Q: What does PBEsol give for neutral v_B in CaB3C3 in R3m (calculated in a cell of 28 atoms)?
A: The density of states within about 0.4 eV of the Fermi level is 0.196 states/eV per atom.